DFT results

| crystal | symmetry | functional | remark | result |
|---|---|---|---|---|
| Ti6ZnAs2 | P-62m | PET-OMat-S (machine-learned potential) | - | single-crystal elastic constant C44 80.51 GPa; Poisson's ratio (Voigt–Reuss–Hill average) 0.277; longitudinal wave speed cL in a polycrystal 6.215 km s⁻¹; shear sound speed (polycrystalline) 3.451 km s⁻¹; Debye temperature from elastic constants 451.3 K |
| FePtP (iron platinum phosphide) | P4/nmm | SevenNet-l3i5 (machine-learned potential) | - | single-crystal elastic constant C44 22.35 GPa; Poisson's ratio (Voigt–Reuss–Hill average) 0.426; longitudinal wave speed cL in a polycrystal 4.954 km s⁻¹; shear sound speed (polycrystalline) 1.777 km s⁻¹; Debye temperature from elastic constants 256.6 K |
| Ga3BP4 | P-4m2 | GFN1-xTB (tight binding) | - | single-crystal elastic constant C44 51.66 GPa; Poisson's ratio (Voigt–Reuss–Hill average) 0.282; empirically estimated Vickers hardness 6.509 GPa; longitudinal wave speed cL in a polycrystal 6.271 km s⁻¹; shear sound speed (polycrystalline) 3.457 km s⁻¹; Debye temperature from elastic constants 424.1 K |
| NaLaTe2 (sodium lanthanum telluride) | P-3m1 | PET-OMat-S (machine-learned potential) | - | single-crystal elastic constant C44 9.44 GPa; Poisson's ratio (Voigt–Reuss–Hill average) 0.281; longitudinal wave speed cL in a polycrystal 2.967 km s⁻¹; shear sound speed (polycrystalline) 1.637 km s⁻¹; Debye temperature from elastic constants 164.8 K |
| Mg6SnAl | P4/mmm | DFT (PBEsol) | - | single-crystal elastic constant C44 19.39 GPa; Poisson's ratio (Voigt–Reuss–Hill average) 0.286; longitudinal wave speed cL in a polycrystal 5.199 km s⁻¹; shear sound speed (polycrystalline) 2.847 km s⁻¹; Debye temperature from elastic constants 340.7 K |
| SrCaSb (strontium calcium antimonide) | I4/mmm | LDA+SOC | - | single-crystal elastic constant C44 22.72 GPa; Poisson's ratio (Voigt–Reuss–Hill average) 0.213; longitudinal wave speed cL in a polycrystal 4.134 km s⁻¹; shear sound speed (polycrystalline) 2.497 km s⁻¹; Debye temperature from elastic constants 259.2 K |
| V-In compound V2In | I4/mmm | PET-OMat-S (machine-learned potential) | - | single-crystal elastic constant C44 91.51 GPa; Poisson's ratio (Voigt–Reuss–Hill average) 0.242; longitudinal wave speed cL in a polycrystal 5.600 km s⁻¹; shear sound speed (polycrystalline) 3.265 km s⁻¹; Debye temperature from elastic constants 425.6 K |
| Co-Pd-Ni compound CoPd3Ni4 | P4/mmm | MACE-MPA-0 (machine-learned potential) | - | single-crystal elastic constant C44 113.5 GPa; Poisson's ratio (Voigt–Reuss–Hill average) 0.321; longitudinal wave speed cL in a polycrystal 5.323 km s⁻¹; shear sound speed (polycrystalline) 2.735 km s⁻¹; Debye temperature from elastic constants 390.5 K |
| VCoSi (vanadium cobalt silicide) | F-43m | DFT-LDA | - | single-crystal elastic constant C44 122.7 GPa; Poisson's ratio (Voigt–Reuss–Hill average) 0.275; longitudinal wave speed cL in a polycrystal 7.880 km s⁻¹; shear sound speed (polycrystalline) 4.387 km s⁻¹; Debye temperature from elastic constants 626.3 K |
| Ta-Pt-Cu compound TaPt2Cu | I4/mmm | EAM (force field) | doubtful: it relaxed to a cell whose proportions differ from the given one's by over 8% | single-crystal elastic constant C44 77.96 GPa; Poisson's ratio (Voigt–Reuss–Hill average) 0.395; longitudinal wave speed cL in a polycrystal 3.897 km s⁻¹; shear sound speed (polycrystalline) 1.626 km s⁻¹; Debye temperature from elastic constants 224.3 K |
| BaSrZn2SiGa | P3m1 | PET-MAD-S 1.6 (machine-learned potential) | - | single-crystal elastic constant C44 29.36 GPa; Poisson's ratio (Voigt–Reuss–Hill average) 0.254; longitudinal wave speed cL in a polycrystal 4.103 km s⁻¹; shear sound speed (polycrystalline) 2.357 km s⁻¹; Debye temperature from elastic constants 263.2 K |
| Ga7P3As4 | R3m | PET-OMAD-S (machine-learned potential) | - | single-crystal elastic constant C44 35.12 GPa; Poisson's ratio (Voigt–Reuss–Hill average) 0.259; empirically estimated Vickers hardness 6.064 GPa; longitudinal wave speed cL in a polycrystal 5.048 km s⁻¹; shear sound speed (polycrystalline) 2.879 km s⁻¹; Debye temperature from elastic constants 342.2 K |